Computed values

amorphous InGaZnO4 (cooled at 3 K/ps), O atom (bonded to 1 In, 1 Ga and 2 Zn; to 1 Ga and 2 Zn without the defect; 2.81 Å from the defect) at interstitial H (charge -1; as a hydroxyl; nearest metals Ga at 2.6 Å, Ga at 2.6 Å, Zn at 3.1 Å, Zn at 3.1 Å and Zn at 3.2 Å) by LAK on r2SCAN geometries (remark: such values missed their lab check; a learned potential made the glass; metals trap two of the electrons, and in HSE06 such forms are almost never as stable as charge +1; includes a lasting rearrangement of the glass; the sign means little, as η is near 1) → C_Q (e²qQ/h) of ¹⁷O 2.21 MHz